Calculated properties

* amorphous SiO2 (4.1 F nm⁻²), etch step (*O)2SiF2 + Cl(g) → (*O)SiClF2 + *O• (Cl• breaking the Si-O back bond, from the Si side), site with one Si atom initially bonded to two F (1.56, 1.58 Å) and two O (1.60, 1.61 Å), 1.45 nm² surface cell: transition-state theory on rev-vdW-DF2//r2SCAN+rVV10 (remark: r2SCAN+rVV10 missed its lab check on barriers; a lower path may exist; one patch of a glass that a learned potential made; one site of one small amorphous model; semilocal DFT tends to lower or remove radicals' barriers; the surface is metastable, as it has a lower form; without the halogen atom's spin-orbit coupling) lg(r/s⁻¹) per free surface site at 25 °C, starting from the gas at a pressure of 1 Torr -16.9, lg(r/s⁻¹) per free surface site at 250 °C, starting from the gas at a pressure of 1 Torr -7.8, lg(r/s⁻¹) per free surface site at 600 °C, starting from the gas at a pressure of 1 Torr -2.8
* H-saturated Si(100)-2×1 (two H per dimer, one on each Si), reaction Si-H* + AlMe2Cl → Si-Me* + AlHMeCl (ligand's swap with surface hydrogen), periodic cell with a 1.18 nm² cross section: transition-state theory on HSE06-D3(BJ)//r2SCAN+rVV10 with a ωB97M-V cluster correction (remark: not checked against measurements) lg(r/s⁻¹) per vacant site for reaction from the gas phase at 100 °C and 1 Torr -8.9, lg(r/s⁻¹) per vacant site for reaction from the gas phase at 200 °C and 1 Torr -7.1, lg(r/s⁻¹) per vacant site for reaction from the gas phase at 300 °C and 1 Torr -5.9, lg(r/s⁻¹) per vacant site for reaction from the gas phase at 400 °C and 1 Torr -5.0, log_10 k(100 °C) for barrier crossing by the adsorbed reactant (k in s⁻¹) -5.1, log_10 k(200 °C) for barrier crossing by the adsorbed reactant (k in s⁻¹) -1.7
* hydrogen-covered germanium (111) surface, reaction SiCl2(g) + H* → SiHCl2* (insertion in a surface bond) at a surface Ge atom, 1.25 nm² slab cell: transition-state theory on rev-vdW-DF2//r2SCAN+rVV10 (remark: not checked against measurements) log rate (base 10, s⁻¹ per free site) with the gas at 1 Torr as the initial state, at 300 °C 0.2, log rate (base 10, s⁻¹ per free site) with the gas at 1 Torr as the initial state, at 400 °C 0.4, log rate (base 10, s⁻¹ per free site) with the gas at 1 Torr as the initial state, at 500 °C 0.6, base-10 logarithm of the rate constant (s⁻¹) at 300 °C, with the adsorbed state as the initial state 7.4, base-10 logarithm of the rate constant (s⁻¹) at 400 °C, with the adsorbed state as the initial state 8.1, base-10 logarithm of the rate constant (s⁻¹) at 500 °C, with the adsorbed state as the initial state 8.6
* hydroxylated m-HfO2(-111) surface with 2.3 nm⁻² terminal and 2.3 nm⁻² bridging OH, reaction O-H* + SiH2Me2 → O-SiHMe2* + H2 (first ligand exchange), periodic cell with a 1.31 nm² cross section: transition-state theory on RPBE//r2SCAN+rVV10 (remark: r2SCAN+rVV10 missed its lab check on barriers; a higher saddle may lie on the way; other bonds change too) lg(r/s⁻¹) per vacant site for reaction from the gas phase at 100 °C and 1 Torr -17.0, lg(r/s⁻¹) per vacant site for reaction from the gas phase at 200 °C and 1 Torr -13.3, lg(r/s⁻¹) per vacant site for reaction from the gas phase at 300 °C and 1 Torr -10.8, lg(r/s⁻¹) per vacant site for reaction from the gas phase at 400 °C and 1 Torr -9.0
* diamond(111), with one H on each top C atom, etch step (*C)3CH + CH3(g) → (*C)3C• + CH4(g) (CH3• taking H), 0.88 nm² cell: transition-state theory on rev-vdW-DF2//r2SCAN+rVV10 (remark: r2SCAN+rVV10 missed its lab check on barriers; semilocal DFT tends to lower or remove radicals' barriers) log10 of the rate of passage through the TS in s⁻¹ per free site from the gas-phase reactant at 1 Torr and 25 °C 2.6, log10 of the rate of passage through the TS in s⁻¹ per free site from the gas-phase reactant at 1 Torr and 250 °C 3.1, log10 of the rate of passage through the TS in s⁻¹ per free site from the gas-phase reactant at 1 Torr and 600 °C 3.6, log10 of the forward rate constant (s⁻¹) at 25 °C, starting from the adsorbed reactant 9.3
* Ge(001)-(2×1)-Cl surface, reaction Si2H6(g) + Cl* → SiH3* + SiH3Cl(g) (exchange with a surface group; the two bonds swap partners) at a surface Sn atom next to Ge, 2.56 nm² slab cell: transition-state theory on ωB97M-V//r2SCAN+rVV10 with a CCSD(T) cluster correction (remark: not checked against measurements) log rate (base 10, s⁻¹ per free site) with the gas at 1 Torr as the initial state, at 300 °C -15.3, log rate (base 10, s⁻¹ per free site) with the gas at 1 Torr as the initial state, at 400 °C -12.8, log rate (base 10, s⁻¹ per free site) with the gas at 1 Torr as the initial state, at 500 °C -10.9, base-10 logarithm of the rate constant (s⁻¹) at 300 °C, with the adsorbed state as the initial state -7.1, base-10 logarithm of the rate constant (s⁻¹) at 400 °C, with the adsorbed state as the initial state -4.2, base-10 logarithm of the rate constant (s⁻¹) at 500 °C, with the adsorbed state as the initial state -2.0
* α-AlF3(01-12) + 1 AlF3, ligand transfer F* + Zn(CH3)2 → CH3* + ZnF(CH3), which hands CH3 to the added Al atom (originally bonded to 5 F), lateral cell area of 1.92 nm²: transition-state theory on r2SCAN+rVV10 (remark: this method missed its lab check on barriers; the products lie above the transition state) lg(r/s⁻¹) per free surface site at 150 °C, starting from the gas at a pressure of 1 Torr -3.6, lg(r/s⁻¹) per free surface site at 250 °C, starting from the gas at a pressure of 1 Torr -2.5, lg(r/s⁻¹) per free surface site at 350 °C, starting from the gas at a pressure of 1 Torr -1.8, base-10 logarithm of the forward rate constant in s⁻¹ at 150 °C, with the adsorbed state as the initial state -3.2, base-10 logarithm of the forward rate constant in s⁻¹ at 250 °C, with the adsorbed state as the initial state 0.1, base-10 logarithm of the forward rate constant in s⁻¹ at 350 °C, with the adsorbed state as the initial state 2.3
* hydroxylated monoclinic-phase ZrO2(-111) slab with 2.3 on-top OH, 2.3 bridging OH and 2.3 H2O per nm², reaction O-H* + InMe3 → O-InMe2* + CH4 (first ligand exchange), 1.33 nm² slab cell: transition-state theory on ωB97M-V//r2SCAN+rVV10 (remark: r2SCAN+rVV10 missed its lab check on barriers) log rate (base 10, s⁻¹ per free site) with the gas at 1 Torr as the initial state, at 200 °C 3.5, log rate (base 10, s⁻¹ per free site) with the gas at 1 Torr as the initial state, at 300 °C 2.8, log rate (base 10, s⁻¹ per free site) with the gas at 1 Torr as the initial state, at 400 °C 2.3
* LaF3(0001), ligand transfer F* + B(CH3)3 → CH3* + BF(CH3)2, which hands CH3 to a top La atom (originally bonded to 9 F), 1.33 nm² cell: transition-state theory on rev-vdW-DF2//r2SCAN+rVV10 (remark: r2SCAN+rVV10 missed its lab check on barriers; a higher saddle may lie on the way; a lower path may exist; the barrier may be largely the molecule's release from another site; the products lie above the transition state; the saddle covers only a later part of the step) lg(r/s⁻¹) per free surface site at 150 °C, starting from the gas at a pressure of 1 Torr -16.7, lg(r/s⁻¹) per free surface site at 250 °C, starting from the gas at a pressure of 1 Torr -13.4, lg(r/s⁻¹) per free surface site at 350 °C, starting from the gas at a pressure of 1 Torr -11.2, base-10 logarithm of the forward rate constant in s⁻¹ at 150 °C, with the adsorbed state as the initial state -8.8, base-10 logarithm of the forward rate constant in s⁻¹ at 250 °C, with the adsorbed state as the initial state -4.5, base-10 logarithm of the forward rate constant in s⁻¹ at 350 °C, with the adsorbed state as the initial state -1.5
* clean (111) surface of bixbyite In2O3, ligand transfer O* + SOBr2 → O-SOBr* + Br*, which hands Br to a top In atom (originally bonded to 5 O), lateral cell area of 1.78 nm²: transition-state theory on rev-vdW-DF2//r2SCAN+rVV10 (remark: not checked against measurements; the barrier may be largely the molecule's release from another site) lg(r/s⁻¹) per free surface site at 150 °C, starting from the gas at a pressure of 1 Torr 4.5, lg(r/s⁻¹) per free surface site at 250 °C, starting from the gas at a pressure of 1 Torr 3.7, lg(r/s⁻¹) per free surface site at 350 °C, starting from the gas at a pressure of 1 Torr 3.2, base-10 logarithm of the forward rate constant in s⁻¹ at 150 °C, with the adsorbed state as the initial state 7.3, base-10 logarithm of the forward rate constant in s⁻¹ at 250 °C, with the adsorbed state as the initial state 8.3, base-10 logarithm of the forward rate constant in s⁻¹ at 350 °C, with the adsorbed state as the initial state 9.1
* otherwise bare GaN(11-20), reaction H2(g) + C2H5* → H* + C2H6(g) (exchange with a surface group; the molecule's H atom bonds to the surface group's C atom, and the rest of the molecule stays on the surface) at a surface Ga atom, neighbouring N site occupied by H, cell area 1.14 nm²: transition-state theory on RPBE//r2SCAN+rVV10 (remark: not checked against measurements) log rate (base 10, s⁻¹ per free site) with the gas at 1 Torr as the initial state, at 700 °C -3.4, log rate (base 10, s⁻¹ per free site) with the gas at 1 Torr as the initial state, at 900 °C -2.2, log rate (base 10, s⁻¹ per free site) with the gas at 1 Torr as the initial state, at 1100 °C -1.4
* YF3 surface with (010) orientation, ligand transfer F* + HCl → Cl* + HF, which hands Cl to a top Y atom (originally bonded to 8 F), lateral cell area of 1.66 nm²: transition-state theory on ωB97M-V//r2SCAN+rVV10 (remark: r2SCAN+rVV10 missed its lab check on barriers; a lower path may exist) lg(r/s⁻¹) per free surface site at 150 °C, starting from the gas at a pressure of 1 Torr -0.4, lg(r/s⁻¹) per free surface site at 250 °C, starting from the gas at a pressure of 1 Torr 0.1, lg(r/s⁻¹) per free surface site at 350 °C, starting from the gas at a pressure of 1 Torr 0.4, base-10 logarithm of the forward rate constant in s⁻¹ at 150 °C, with the adsorbed state as the initial state 5.0, base-10 logarithm of the forward rate constant in s⁻¹ at 250 °C, with the adsorbed state as the initial state 6.4, base-10 logarithm of the forward rate constant in s⁻¹ at 350 °C, with the adsorbed state as the initial state 7.3